m-HfO$_{2}$, Hf-site Nb paired with an O-site vacancy, minimum-energy configuration at every charge state / DD-r²SCAN (remark: not checked against measurements) / relaxation volume of the defect with charge +1, electron chemical potential at the VBM: -4.4 Å³ / charge-state +1 relaxation volume, Fermi level pinned to the conduction band edge: -3.2 Å³ / linear strain dependence of the formation energy under in-plane biaxial tension on (001), defect charge +1, Fermi level pinned at the valence band edge: 102 meV/% / strain coefficient of the formation energy for uniaxial stress along [100], tension positive, charge state q = +1, E$_{F}$ = VBM: 60 meV/%
SiC (F$\bar{4}$3m, #216), N_Si at the Si core of the Lomer edge dislocation, Burgers vector 1/2⟨110⟩, line along ⟨110⟩, glide plane (001), core structure: 5/7 ring, one defect per 12.3 Å of line / HSE06 on r²SCAN geometries (remark: the same calculation in r2SCAN missed its lab check in Si; the crystal between the cell's cores is strongly sheared) / E$_{b}$ to the dislocation (q = +1, E$_{b}$ > 0 attractive): 3.06 eV / E$_{b}$ to the dislocation (q = 0, E$_{b}$ > 0 attractive): 2.78 eV
the intermediate in the aqueous oxidation of the Si-Si bond of Si(SiH3)2F-SiH3 (a cluster model of silicon) by ClO⁻, 3 further explicit waters, etchant at 1 mol/L, multistep oxidation; at this point: adduct / B3LYP-D4/C-PCM / length of the Si–Si bond to the leaving group: 2.361 Å / d(Si–O) of the new bond: 1.953 Å / angle between the newly formed bond and the leaving-group bond: 86 degrees
protolytic cleavage of a ligand from TaF$_{5}$ by CH$_{3}$C(O)OH yielding Ta(CH$_{3}$C(O)O)F$_{4}$ and HF in the gas phase / ωB97X-D3(BJ) / ΔS‡(298 K, 1 bar) relative to separated reactants on the singlet surface: -179.4 J/(mol K) / zero-point energy correction to the activation enthalpy from separated reactants (singlet pathway): 0.3 kJ mol⁻¹
alpha-quartz SiO$_{2}$ (P3$_{2}$21, #154), Si-site Zr paired with a Li interstitial defect, charge 0, spin 1/2, about C2 symmetry, nucleus: Li with 4 O at 1.82 to 2.00 Å and 1 Si at 2.59 Å, part of the defect, 2.91 Å from the atom with the most spin / PBEsol on HSE06 geometries / isotropic hyperfine constant a(⁷Li): 13.1 MHz / anisotropic ⁷Li hyperfine constant b (A∥ = a + 2b): 0.69 MHz / ⁷Li quadrupolar coupling constant C$_{Q}$: -0.15 MHz / N↑ − N↓ in the atom's Voronoi cell: 0.009 electrons
H/Ge(100)-(2×1) with H-Ge-Ge-H dimers, etch step (*Ge)2(*GeH)Ge• + CH3Cl(g) → (*Ge)2(*GeH)GeCl + CH3(g) (the dangling bond taking Cl from CH3Cl), in-plane cell area of 1.28 nm² / transition-state theory on HSE06-D3(BJ)//r²SCAN+rVV10 with a ωB97M-V cluster correction (remark: r2SCAN+rVV10 missed its lab check on barriers; semilocal DFT tends to lower or remove radicals' barriers) / base-10 logarithm of the reaction rate in s⁻¹ per unoccupied site, starting from the gaseous reactant at 1 Torr and 25 °C: -6.1 / base-10 logarithm of the reaction rate in s⁻¹ per unoccupied site, starting from the gaseous reactant at 1 Torr and 250 °C: -1.9 / base-10 logarithm of the reaction rate in s⁻¹ per unoccupied site, starting from the gaseous reactant at 1 Torr and 600 °C: 0.6 / log10 of the elementary-step rate constant in s⁻¹ from the adsorbed state at T = 25 °C: -0.8 / log10 of the elementary-step rate constant in s⁻¹ from the adsorbed state at T = 250 °C: 5.0 / log10 of the elementary-step rate constant in s⁻¹ from the adsorbed state at T = 600 °C: 8.2
the reaction CH3N(CH3)CH2CH2N(CH2)CH2* → CH3N(CH3)CH2CH2NCH2* + CH2* on Co/Si-terminated CoSi2(110) / optB88-vdW//rev-vdW-DF2 (remark: not checked against measurements) / Δ$_{r}$E for separately adsorbed species: -1.10 eV
GaN(10$\bar{1}$0) with each topmost Ga capped by one NH$_{2}$ and each topmost N by one H, etch step *Ga + *NH2 + HF(g) + HF(g) → *Ga-F + HF(g) + NH3(g) (HF turning NH2 into NH3, with a second HF as the proton's relay), in-plane cell area of 0.99 nm² / RPBE//r²SCAN+rVV10 (remark: not checked against measurements; a higher saddle may lie on the way; the saddle covers only a later part of the step; the saddle covers only part of the step) / activation barrier with respect to the path's initial configuration: 0.90 eV / barrier height relative to the separated reactants: -0.55 eV / reverse barrier from the adsorbed products: 0.75 eV / ΔE$_{overall}$ (maximum of later-state minus earlier-state energy, incl. desorption): 0.90 eV
aqueous conversion of [Hf(C7H5O2)(OH)3(H2O)2] (distorted pentagonal bipyramidal, singlet, ligand bound by 2 carboxyl O) to [Hf(C7H5O2)(OH)3(H2O)] (octahedral, singlet, ligand bound by 2 carboxyl O), balanced by liquid water; ligand, in any protonation state: benzoate / r²SCAN-D4/SMD//B3LYP-D4 with no outer waters (remark: not checked against measurements) / standard ΔG at 25 °C: -4.5 kJ mol⁻¹
Si(111), with one H on each top Si atom, etch step (*Si)GeBr3 + H(g) → *Si• + GeHBr3(g) (H• breaking the last Ge-Si back bond, from the Ge side), 1.15 nm² cell / HSE06-D3(BJ)//r²SCAN+rVV10 with a ωB97M-V cluster correction (remark: r2SCAN+rVV10 missed its lab check on barriers; semilocal DFT tends to lower or remove radicals' barriers) / ΔE‡ relative to the adsorbed state: 0.41 eV / TS energy relative to separated reactants: 0.45 eV
Al2SbAs (P-4m2), Cl on As's site, an ordered alloy / r²SCAN+rVV10 / shortest Cl–Al separation, defect charge +2: 2.41 Å / off-center displacement of Cl (charge state +2): 0.40 Å / shortest Cl–Al separation, defect charge 0: 2.36 Å / off-center displacement of Cl (charge state 0): 1.11 Å
amorphous mixed oxide of indium, gallium and zinc in the atomic proportions 1:1:2, O atom (bonded to 1 In and 2 Zn; 3.07 Å from the defect) at an O vacancy (charge +2; the missing O was bonded to 2 In and 2 Zn; nearest metals Zn at 2.3 Å, In at 2.3 Å, In at 2.3 Å, Zn at 2.8 Å and Zn at 3.2 Å) / HSE06 on r²SCAN geometries (remark: such values missed their lab check; a learned potential made the glass) / C_Q(¹⁷O): 5.68 MHz
θ-Al$_{2}$O$_{3}$ (C2/m, #12), Al-site Mg, charge +1, spin 1, on the Al site with 6 O at a mean 1.93 Å, about Cs symmetry / DD-PBE0 on HSE06 geometries / total net spin on aluminum atoms: -0.03 electrons / total net spin on magnesium atoms: -0.01 electrons / total net spin on oxygen atoms: 2.03 electrons
amorphous Ga-Zn oxide (Ga:Zn = 5:1), 12 Zn atoms, defect-free, quenched sample 5 / LAK on r²SCAN geometries (remark: such values missed their lab check; a learned potential made the glass) / mean absolute ⁶⁷Zn quadrupolar coupling constant C_Q over all sites: 18.1 MHz / average absolute ⁶⁷Zn NQCC (C_Q) across the 10 sites bonded to 4 O atoms: 18.3 MHz
bare W(110), one impact of a neutral 35 eV Ar atom, incident along the normal, aimed at a point 0.1 Å from the middle of the widest gap between the top atoms, on a line that passes 1.57 Å from W at the top and 1.73 Å from W at the top, slab at 0 K, depths below the host's highest atom, negative above it / r²SCAN molecular dynamics (remark: one trajectory, not a mean) / E$_{kin}$ of the slab at 1 fs: 0.00 eV / E$_{kin}$ of the slab at 6 fs: 0.00 eV / E$_{kin}$ of the slab at 11 fs: 0.00 eV / E$_{kin}$ of the slab at 16.1 fs: 0.00 eV / E$_{kin}$ of the slab at 21.3 fs: 0.03 eV / E$_{kin}$ of the slab at 27.2 fs: 0.58 eV
Ni(C$_{2}$H$_{5}$)Cl* on Al-terminated NiAl(100) / rev-vdW-DF2 / Bader charge on the adsorbate (net): -2.46 e / ΔΦ$_{ads}$ at an area of 1.0 nm² per adsorbate: 0.06 eV / highest adsorbate normal-mode frequency (harmonic approximation): 2999 cm^-1